With DFT (PBEsol), we obtain for Mg-vacancy-assisted migration of Mg-site Ni in B1 magnesium monoxide (path: the lowest for long-range travel, charge -2) (remark: not checked against measurements) a migration barrier of 1.93 eV.
Calculations on interstitial Cl diffusion in β-gallium sesquioxide (space group C2/m) (path: the lowest for long-range travel along one line, charge +1) with HSE06 hybrid DFT (remark: not checked against measurements) yield a migration barrier of 0.32 eV.
With RPBE, we obtain for the Al vacancy on Al-terminated D019 Al3Y(10-11) (ideal cut, lowest-energy termination) (remark: the same calculation in r2SCAN missed its lab check on pure metals' adatoms; uses lower magnetic states in which it wasn't relaxed; this ideal face wouldn't be stable in equilibrium) a migration barrier along [010] of 1.39 eV, a diffusion activation energy Q = E_f + E_m along [010], stoichiometric crystal at 300 °C of 1.60 eV, an activation energy for migration across [010] of 1.60 eV and an activation energy Q for diffusion transverse to [010], formation plus migration, at exact stoichiometry and 300 °C of 1.82 eV.
Calculations on diffusion of the Si self-interstitial along the coincidence interface of tetragonal WSi2(110) with Ta-terminated WC-type TaN(0001) (near-coincidence 4:9 cell, rotated through 0.2°, TaN layer under 3.1% and 2.3% in-plane strain) with DFT (PBEsol) (remark: the same calculation in r2SCAN missed its lab check; an idealized interface) yield a migration barrier along [1̄11] of 1.03 eV, an in-plane diffusion barrier normal to [1̄11] of 1.03 eV, a minimum migration barrier over directions, relative to the bulk value of 0.60 eV and a migration barrier in the easiest direction minus the bulk's, plus the segregation energy of -2.67 eV.
With RPBE, we obtain for interstitial Al in RuAl (space group Pm-3m) (remark: the same calculation in r2SCAN missed its lab check on diffusion in compounds; its lowest form is Al on Ru's site plus Ru interstitial; a lower path may exist; uses lower magnetic states in which it wasn't relaxed) a migration barrier of 0.35 eV, a Q (formation plus migration), stoichiometric crystal at 300 °C of 5.41 eV and an E_sp − E_unrec, saddle point minus unreconstructed defect of 0.22 eV.
With r2SCAN meta-GGA, we obtain for vacancy-mediated migration of Ag in Zr (zirconium) (space group P6₃/mmc) (substitutional on the Zr site, paired with V_Zr) (remark: not checked against measurements) a barrier to migration parallel to the (001) plane of 0.86 eV, an E_m (3D), upper bound of 0.98 eV, an energy of the highest solute–vacancy exchange transition state above the lowest-energy solute–vacancy pair of 0.86 eV and an impurity–vacancy binding energy (positive if attractive) of 0.10 eV.
Calculations on interstitial F diffusion in c-boron nitride (path: the lowest for long-range travel, charge -1) with HSE06 hybrid DFT (remark: depends on the cell's size; not checked against measurements) yield a migration barrier of 1.21 eV, a migration volume (positive if pressure raises the barrier) of 1.8 Å3, a strain derivative of the migration barrier for biaxial strain in the (001) plane (tensile positive), minimum over orientations of -88 meV/%, a rate of change of the diffusion barrier with equibiaxial tensile strain in the (001) plane, highest value over orientations of -64 meV/%, a lower limit over orientations of the slope of hopping barrier versus tensile strain, uniaxial loading along [110] of -286 meV/% and a highest change in migration barrier per unit tensile strain over all orientations, uniaxial stress along [110] of 197 meV/%.
With RPBE, we obtain for Ir-vacancy-assisted migration of Ir-site Mo in face-centered cubic iridium (path: the lowest for long-range travel) a migration barrier of 2.74 eV.